DFT results

Calculations on BiSe2 (C2/m) with r2SCAN+rVV10 yield a vibrational free energy F_vib at T = 50 K of 19 meV/atom, a vibrational free energy F_vib at T = 100 K of 11 meV/atom, a vibrational free energy F_vib at T = 200 K of -19 meV/atom, a vibrational free energy F_vib at T = 298 K of -61 meV/atom, a vibrational free energy F_vib at T = 600 K of -233 meV/atom and a vibrational free energy F_vib at T = 1000 K of -521 meV/atom. With DFT-r2SCAN, we obtain for rhombohedral CrN2Sc (#166) an E_form of -1.54 eV per atom. Calculations on monoclinic BiMg3Sb (#11) with r2SCAN+rVV10 yield an avg. on-site spring constant k of Mg of 63 N/m, an avg. on-site spring constant k of Bi of 89 N/m and an avg. on-site spring constant k of Sb of 89 N/m. With DFT-r2SCAN, we obtain for Ga8SbAs7 (F-43m) a static dielectric constant κ of 14.4. With r2SCAN+U, we obtain for orthorhombic AgCo2CuF8 (#65) (remark: has imaginary modes; may be too low, without LO-TO splitting) an ω_max of 502 cm^-1. With r2SCAN with spin–orbit coupling, we obtain for conduction electrons in rhombohedral KPrS2 (#166) a peak thermoelectric power factor per relaxation time at 300 K of 12 ×10¹⁰ W/(m K² s), a peak thermoelectric power factor per relaxation time at 600 K of 33 ×10¹⁰ W/(m K² s) and a peak thermoelectric power factor per relaxation time at 900 K of 59 ×10¹⁰ W/(m K² s). With r2SCAN with spin–orbit coupling, we obtain for p-type conduction in orthorhombic BiGaSe3 (#40) (remark: The undoped crystal's own electrons and holes change the coefficient by 10 μV/K or more up to 10¹⁸ per cm³ at 900 K, and the second set's often at heavier doping and lower temperature too. Those values hang on the gap, and on giving electrons and holes the same relaxation time. r2SCAN usually makes a gap too narrow. HSE06 gives these bands a gap of 1.48 eV) a peak thermoelectric power factor per relaxation time at 300 K of 14 ×10¹⁰ W/(m K² s), a peak thermoelectric power factor per relaxation time at 600 K of 25 ×10¹⁰ W/(m K² s) and a peak thermoelectric power factor per relaxation time at 900 K of 34 ×10¹⁰ W/(m K² s). Calculations on electrons in VSbO5 (C2/c) with HSE06 with spin–orbit coupling yield a Seebeck coefficient α for a doping density of 1e+18/cm³ at 600 K of -610 uV/K, a Seebeck coefficient α for a doping density of 1e+19/cm³ at 600 K of -412 uV/K, a Seebeck coefficient α for a doping density of 1e+20/cm³ at 600 K of -221 uV/K and a Seebeck coefficient α for a doping density of 1e+21/cm³ at 600 K of -72 uV/K. Calculations on rhombohedral AgInSe2 (#160) with HSE06 with spin–orbit coupling yield an intrinsic electron or hole concentration at 300 K of 3.7e+19 per cm³, an intrinsic electron or hole concentration at 600 K of 9.1e+19 per cm³ and an intrinsic electron or hole concentration at 900 K of 1.4e+20 per cm³. With DFT-r2SCAN, we obtain for orthorhombic F2HNa (#58) a one-dimensional rms displacement of Na atoms at 0 K of 0.068 Å, a one-dimensional rms displacement of H atoms at 0 K of 0.126 Å and a one-dimensional rms displacement of F atoms at 0 K of 0.073 Å. With DFT-r2SCAN, we obtain for orthorhombic GaNOZn (#26) a static dielectric constant κ of 10.1. Calculations on Ba(AsF6)F (P-1) with DFT-r2SCAN yield a Ba-projected mean phonon frequency of 93 cm^-1, an As-projected mean phonon frequency of 351 cm^-1 and a F-projected mean phonon frequency of 332 cm^-1. Calculations on Cu(C4H4N2)(SCN) (P21) with r2SCAN+rVV10 yield an E_form of 0.11 eV per atom. With r2SCAN+U and HSE06, we obtain for tetragonal Cl3KMn (#127) a frequency of the strongest IR mode of 240 cm^-1, a maximum IR mode intensity of 270 km/mol, a sum of IR intensities of 934 km/mol and a wavenumber of the highest-lying longitudinal polar phonon of 292 cm^-1. With r2SCAN+rVV10, we obtain for trigonal Bi2Sn2Te5 (#164) a one-dimensional rms displacement of Bi atoms at 0 K of 0.039 Å, a one-dimensional rms displacement of Sn atoms at 0 K of 0.046 Å and a one-dimensional rms displacement of Te atoms at 0 K of 0.041 Å. Calculations on monoclinic AlNbO4 (C2/m) with DFT-r2SCAN yield a constant-volume specific heat capacity at 298 K of 0.570 J/(g K).